harmonic transition-state theory on optB88-vdW//rev-vdW-DF2 gives the reaction CHCHCHCHC* → CHCHCHCH* + C* on Si-terminated C54-TiSi2(111) (remark: the same calculation in rev-vdW-DF2 missed its lab check on barriers; the surface itself rearranges) a log10(kf/s⁻¹) at 200 °C of 1.7, a log10(kf/s⁻¹) at 300 °C of 3.6, a log10(kf/s⁻¹) at 400 °C of 4.9 and a log10 of the reverse rate constant in s⁻¹ at 300 °C, per site at unit coverages of 5.9.
PW6B95-D3(BJ)//ωB97X-D3(BJ) gives the association complex formed by AlF₃ and Si₂H₆ in the gas phase before they exchange ligands to yield AlHF₂ and SiH₃SiH₂F (calculated as a singlet) (remark: not checked against measurements) a H_rel (298 K, separated reactants as zero) of -44.4 kJ/mol.
harmonic transition-state theory on optB88-vdW//rev-vdW-DF2 predicts that the reaction AlFI2* → AlI2* + F* on Al/Rh-terminated RhAl(110) (remark: the same calculation in rev-vdW-DF2 missed its lab check on barriers; a pose with a barely broken bond is lower; only an estimate, as no saddle converged) has a log10 of the reverse rate constant in s⁻¹ at 300 °C, per site at unit coverages of 11.7.
LAK on r²SCAN geometries predicts that an H on metal at an O vacancy holding one H (charge -1; with two electrons trapped on metals) in a-InGaZnO (In:Ga:Zn = 3:1:2) (remark: such values missed their lab check, which had only other elements; a learned potential made the glass; most sites may ionize in a larger cell; some sites include a lasting rearrangement of the glass; most sites are probably less stable than at charge +1) has a mean magnitude of the ²H quadrupolar coupling constant C_Q over 10 sites of 0.063 MHz, a lower end of the range of ²H C_Q magnitudes at 10 sites of 0.038 MHz, a magnitude of the ²H NQCC C_Q, highest of 10 sites of 0.091 MHz, a 1σ variation over 10 sites in the unsigned ²H NMR quadrupolar coupling C_Q of 0.017 MHz, a size of the quadrupole coupling C_Q of ²H (mean over the 3 sites where it's bonded to 2 In) of 0.053 MHz and a size of the quadrupole coupling C_Q of ²H (mean over the 3 sites where it's bonded to 1 In and 1 Zn) of 0.073 MHz.
PBEsol + transition-state theory with r²SCAN vibrations gives interstitial Si in dihafnium silicide (Hf₂Si) (I4/mcm) (remark: the same calculation in r2SCAN missed its lab check on diffusion in compounds; a lower path may exist) a log10 D_defect (cm²/s) at 300 °C, in-plane (⊥ c) of -16.2.
LAK on r²SCAN geometries gives a Zn atom (bonded to 4 O; 2.66 Å from the defect) at interstitial H (charge -1; as H on metal; nearest metals Zn at 1.6 Å, In at 1.9 Å, Zn at 2.4 Å, Zn at 2.7 Å and In at 2.8 Å) in amorphous In-Zn oxide (In:Zn = 1:1) (remark: such values missed their lab check; a learned potential made the glass; usually not the lowest form at this charge; the sign means little, as η is near 1) a QCC C_Q for Zn-67 of -15.9 MHz.
DLPNO-CCSD(T)/CBS//B3LYP-D4 plus ωB97M-V/SMD solvation gives the aqueous cleavage of the Si-N bond of Si(NH2)2(OH)-NHSiH3 (a cluster model of silicon nitride) by OH⁻ (1 further explicit water, etchant at 1 mol/L, associative path) (remark: this method missed its lab check; the change with temperature is unreliable; with so few waters the separated reactants lie too high, so the etchant seems too reactive; ωB97M-V's Si-N barriers are far below those from measured etch rates) a common logarithm of the transition-state theory (TST) rate per bond per second in 1 molar etchant at 80 °C of 4.8.
HSE06-D3(BJ)//r²SCAN+rVV10 predicts that the reaction Zn(CH3CN)2* + 2 F* → Zn vacancy + ZnF2(CH3CN)2(g) at a top Zn atom (originally bonded to 4 F and 1 O) on F-terminated wurtzite ZnO(101̄0) with 11.9 F/nm² (1.34 nm² supercell) (remark: not checked against measurements; the surface is metastable, as it has a lower form) has an energy to desorb the etch product of 3.21 eV.
r²SCAN+rVV10 + harmonic transition-state theory on rescaled r²SCAN geometries and vibrations gives Fᵢ diffusion in iridium oxide (IrO₂) (P4₂/mnm) (slowest diffusion direction, parallel to the (001) plane) (remark: not checked against measurements; most of the impurity would be trapped at vacancies, so a measured diffusivity would be lower) a log10 of the diffusion coefficient in m²/s at 100 °C of -37.3, a log10 of the diffusion coefficient in m²/s at 400 °C of -23.4, a log10 of the diffusion coefficient in m²/s at 800 °C of -17.0, a diffusion Ea (local Arrhenius slope, 400 °C) of 2.31 eV and a base-10 logarithm of the Arrhenius prefactor for diffusion in m²/s at 400 °C of -6.1.
PBE0-D3(BJ) on r²SCAN+rVV10 geometries gives the reaction Ge-S + HF → Ge-F + H-S of one molecule with one Ge-S bond in amorphous phase of GeS₂ (one bond selected for low E_product, r = 2.14 Å, θ(Ge–S–Ge) = 100°, nearest neighbors of attacked Ge: 3 S, of leaving S: 2 Ge) (remark: a learned potential made the glass) a theoretical Eg(Γ) before the molecule arrives of 2.79 eV.
optB88-vdW//rev-vdW-DF2 predicts that the reaction 13/15 Al3Ta(s) + TaCl5(g) → 14/15 Ta2Al(s) + 5/6 [AlCl3]2(g) (remark: this method missed its lab check, putting depositions too far uphill) has a reaction energy (electronic) of -1.79 eV, a reaction free energy ΔG(T = 200 °C, pi = 1 bar for each gas) of -1.70 eV, a reaction free energy ΔG(T = 300 °C, pi = 1 bar for each gas) of -1.69 eV and a reaction free energy ΔG(T = 400 °C, pi = 1 bar for each gas) of -1.68 eV.
r²SCAN+rVV10 predicts that the reaction Hf(NEtMe)4 → Hf(NEtMe)3* + NEtMe* (Hf(NEtMe)4 = tetrakis(ethylmethylamido)hafnium) on bare Cu(100) (1.01 nm² cell) (remark: crowded by its periodic images) has a partial charge of the reacting Cu atom at the transition state from Bader analysis of 0.06 e, a partial charge of the reacting Hf atom at the transition state from Bader analysis of 2.28 e and a partial charge of the reacting N atom at the transition state from Bader analysis of -1.17 e.
r²SCAN on r²SCAN+rVV10 geometries predicts that an F atom (in C2H5F4W; bonded to W; accepting an H bond from O; one of 3 alike) of the adsorbed product of the step O-WF5* + BEt3 → O-WEtF4* + BEt2F (earlier: WF6 binds at O-H and loses F as HF) on (101) face of alpha-cristobalite SiO₂ carrying 4.9 hydroxyls per square nanometre as single silanols (at a coverage of 0.61/nm²) (remark: the product may have lower forms) has a ground-state QTAIM charge of F of -0.63 e, a Bader charge on core-ionised F, counting the hole's positive charge of 0.03 e, a Bader electron gain ΔN of the adsorbate in response to core ionization (overestimates the transferred charge) of 0.15 and a range of initial-state F 1s core-level shifts among like atoms (max − min) of 0.45 eV.
r²SCAN with HSE06 band edges predicts that Ni on In's site in InAl7N8 (Cm) (an ordered alloy) (remark: a charge may not be stable; this method missed its lab check) has a maximum stable charge state, q_max of 2 e.
B2GP-PLYP-D3(BJ)//ωB97X-D3(BJ) predicts that the gas-phase dissociative electron attachment e⁻ + c-C4H2F4 → C4HF4 (SMILES FC1(F)[C]=CC1(F)F) + H⁻ (parent molecule: 3,3,4,4-tetrafluorocyclobutene) (remark: not checked against measurements) has an Eth (thermochemical, 0 K) of 4.44 eV.
rev-vdW-DF2 gives an ordered monolayer of the thiol C18H38S (R-SH → RS* + H*, R = octadecyl, H* on a surface anion) on adsorbate-free monoclinic WO₃(001) surface (grafting density 3.69 molecules/nm², 2 per simulation cell) (remark: protons moved, so the layer isn't quite the equation's product) a number of gauche defects in the chains of 0 per cell, an average number of bonds between adsorbate and surface, Nb of 1 per molecule and a mean bonding distance between sulfur in the molecule and tungsten in the surface of 2.86 Å.
HSE06-D3(BJ)//r²SCAN+rVV10 gives the reaction B2H6(g) → BH3* + BH3* (dissociative adsorption; the two halves go to opposite ends of two neighbouring dimers) at whichever two nearby dimer atoms give the lowest path (bare Si and bare Si) on adsorbate-free Si(001)-(2×1) (2.36 nm² supercell) (remark: r2SCAN+rVV10 missed its lab check on barriers) an activation energy from an intermediate of 0.84 eV, a TS energy vs. separated reactants of -0.09 eV and an activation energy for the back reaction of 1.04 eV.
RPBE//PBE0-D3(BJ) gives the gas-phase reaction HiPr-amd → CH3CH(CH3)NHC(CH3)N + CH3CHCH3 (HiPr-amd: N,N'-diisopropylacetamidine) (remark: not checked against measurements) a heat of reaction, ΔH, at 298 K of 260.0 kJ/mol.
HSE predicts that an As-on-Si substitution in beta-silicon nitride (P6₃/m) (most stable geometry for each charge state) (remark: not checked against measurements) has a thermodynamic transition level ε(-1/-3) relative to the valence band maximum at a hydrostatic volumetric strain of -1.5% of 4.965 eV, a thermodynamic transition level ε(-1/-3) relative to the valence band maximum at a hydrostatic volumetric strain of +1.5% of 4.866 eV, a thermodynamic transition level ε(-1/-3) relative to the valence band maximum under -2% biaxial strain in the (001) plane of 4.904 eV, a thermodynamic transition level ε(-1/-3) relative to the valence band maximum under +2% biaxial strain in the (001) plane of 4.903 eV, a (-1/-3) charge transition level above the VBM at -1% strain under uniaxial stress along [100], most favorable defect orientation of 4.934 eV and a (-1/-3) charge transition level above the VBM at +1% strain under uniaxial stress along [100], most favorable defect orientation of 4.920 eV.
r²SCAN ΔSCF gives a Ga atom (neighbours O at 1.84, 1.87, 2.02 and 2.08 Å; H at 1.60 Å; nearest metal Ga at 3.08 Å; 1.6 Å from the defect) at interstitial H (charge -1; as H on metal; nearest metals Ga at 1.6 Å, Ga at 2.4 Å, Ga at 2.7 Å, Ga at 2.8 Å and Zn at 3.4 Å) in a-InGaZnO (In:Ga:Zn = 1:2:1) (remark: not checked against measurements; a learned potential made the glass; usually not the lowest form at this charge; without the cell's charged background, about 0.2 eV higher per unit of positive charge) a Ga 2p XPS binding energy shift vs. the mean over Ga atoms in the defect-free film of -0.51 eV.
HSE06+rVV10 on r²SCAN+rVV10 geometries gives free-standing monolayer 1H-WS2 with two neighbouring S vacancies in the upper face (79-atom periodic supercell) a highest filled level relative to the vacuum (upper face) of -6.15 eV and a lowest empty level relative to the vacuum (upper face) of -4.44 eV.
PBEsol on r²SCAN+rVV10 geometries predicts that rutile TiO2 with 1 Sc for Ti and 1 Sb for Ti in 8 formula units (lowest arrangement found, stress-free, space group C2/m, the ideal rutile cell's axes a ≤ b) (remark: this method missed its lab check) has an electronic contribution to the permittivity along a of 6.32, a high-frequency relative permittivity ε∞ in the b direction of 6.32 and a high-frequency relative permittivity parallel to the c axis of 7.22.
transition-state theory with Eckart tunneling on r²SCAN-D4//ωB97X-D3(BJ) predicts that the gas-phase abstraction Ru(EtCp)(dmpd) + CH3 → Ru(cyclo[C(CHCH3)CHCHCHCH])(dmpd) + CH4 (dmpd: 2,4-dimethylpentadienyl) (remark: not checked against measurements) has a log₁₀[k∞(100 °C)/(cm³ molec⁻¹ s⁻¹)] of -16.2, a log₁₀[k∞(200 °C)/(cm³ molec⁻¹ s⁻¹)] of -15.7, a log₁₀[k∞(300 °C)/(cm³ molec⁻¹ s⁻¹)] of -15.3 and a log₁₀[k∞(400 °C)/(cm³ molec⁻¹ s⁻¹)] of -14.9.
LAK + Boltzmann transport with a constant mean free path predicts that MAX-phase V₂GeC (r²SCAN geometry) (remark: the same calculation in r2SCAN missed its lab check; the mean Hall coefficient's sign depends on the scattering that is assumed) has a weak-field ordinary Hall coefficient at 295 K with the magnetic field along the a axis of -1.79 ×10⁻¹⁰ m³/C, an ordinary part of the weak-field Hall coefficient at 295 K for H//c (RH < 0 if electron-like) of -0.430 ×10⁻¹⁰ m³/C and an ordinary Hall coefficient R0 in the weak-field limit at 295 K, averaged over directions (negative for electron-like carriers) of -1.34 ×10⁻¹⁰ m³/C.